Simulation summary

Task: estimate the r2SCAN+rVV10 result for an O dangling bond on an O with a single Hf neighbor near the interface of amorphous HfO2 on single-layer WS2 (2.0 Å deep in a-HfO2, measured from interface 1) (remark: one site in one model; one charge is only metastable; the same calculation in HSE06 missed its lab check).
Answer: transition level above valence band of monolayer WS2 (+1/0) -0.11 eV